Calculated properties

Compound	System	Method	Remark	Stable charge across the gap of Si0.75Ge0.25 [e]
O dangling bond (backed by one Si) near the interface of SiO2 on Si0.75Ge0.25(001) strained to Si	5.4 Å into the amorphous SiO2 from interface 1	TASK	one site in one model; shallow levels aren't counted	-1
Si dangling bond (backed by two Ge and one Si) with added Cl near the interface of HfO2/SiO2 on Si0.75Ge0.25(001) strained to Si	0.6 Å into the Si0.75Ge0.25 from interface 4, the lower (001) face of Si0.75Ge0.25 against SiO2	HISS	one site in one model; shallow levels aren't counted; a lower structure may be missing	0.00
N on Si's site with added H near the interface of pseudomorphic Si0.75Ge0.25 on Si(001)	3.7 Å into the Si from interface 1	HISS	one site in one model; shallow levels aren't counted	0.00